DFT results

We ran r2SCAN+SOC on Au3Al3Se5S (Cm) and found that its E_mix (ref. AuAlS2 and AuAlSe2, both R-3m) is 7.144 meV/atom.